DFT results

## LiSm3SnSe3S4 (P63)
DFT (r2SCAN) results
bulk modulus: 60 GPa

## AlWO4 (Pmn2_1)
r²SCAN+U results
shear modulus: 76 GPa
Young's modulus: 192 GPa